compound & system & theory & remark & result \\
\hline
neutral Mn atom interacting with a neutral Fe atom in vacuum & lowest electronic state found, the interaction energy over the bare nuclei's repulsion & scalar-relativistic r2SCAN & not checked against measurements & Coulomb screening function at an internuclear distance of 1.8 Å 7.17e-05; Coulomb screening function at an internuclear distance of 2 Å -0.000122; Coulomb screening function at an internuclear distance of 2.2 Å -0.000304 \\
polar orthorhombic (Pca21) ZrO2 with Ti on 12.5% of the cation sites & (111) film at +2% biaxial strain, one quasi-random Zr28Ti4O64 cell & r2SCAN+rVV10 & the polar phase is strongly distorted & ECN of Ti 5.4; average bond distance of Ti to its bonded neighbors 1.966 Å; ECN of Zr 6.3; average bond distance of Zr to its bonded neighbors 2.135 Å; ECN of O 3.1; average bond distance of O to its bonded neighbors 2.109 Å \\